First-principles data

At the GFN1-xTB (tight binding) level, trigonal NbWMoS6 (P3m1, no. 156) (+3% [11-20] uniaxial strain) (remark: doubtful: it relaxed to a cell whose proportions differ from the given one's by over 8%) shows a density of states within about 0.2 eV of the Fermi level of 0.508 states/eV per atom, an energy relative to the unstrained cell of 6.436 meV/atom and a uniaxial stress, positive in tension of 3.884 GPa.